Computed values

Q: What does rev-vdW-DF2 give for C2 adsorbed on Sc/Si-terminated ScSi(010) (axes c < a < b)?
A: The sum of net atomic Bader charges over the adsorbate is -2.09 e, the adsorption-induced work function change at a coverage of one adsorbate per 1.16 nm² is 0.31 eV and the highest harmonic wavenumber of the adsorbate is 1409 1/cm.

Q: What does PBEsol on HSE06 geometries give for Cu on Si's site in 4H-SiC (space group P63mc) (4H polytype, charge -1, spin 1, on the hexagonal site of Si, about C3v symmetry, nucleus: Cu with 4 C at 2.00 to 2.03 Å, part of the defect and with the most spin) (remark: transition-metal guests' couplings missed their lab check; not fully relaxed; the orbital term is left out, and may be large)?
A: The b(⁶³Cu) in A∥ = a + 2b is -45.8 MHz.